## Ru2Ir2Co (R3m)
BLYP results
net moment: 0.3 μB per atom